First-principles data

## cobalt silicide CoSi in P2_1/c
OFR2 results
remark: doubtful: it includes the strain energy of another functional's geometry
formation energy from the elements: -0.55 eV/atom
measured: CoSi (FeSi type, P213): formation enthalpy = -24 kcal/mol

## zinc blende BeO
SevenNet-0 (machine-learned potential) results
formation energy from the elements: -2.77 eV/atom
measured: BeO (wurtzite, P63mc): formation enthalpy = -608 kJ/mol, or -3.15 eV/atom

## barium strontium copper arsenide Ba2SrCu3As3 in R32
PBEsol+D3 results
remark: doubtful: it includes the strain energy of another functional's geometry
formation energy from the elements: -0.72 eV/atom

## Hf-Ag-Au compound Hf2Ag7Au in Amm2
HSE06 results
formation energy from the elements: 0.04 eV/atom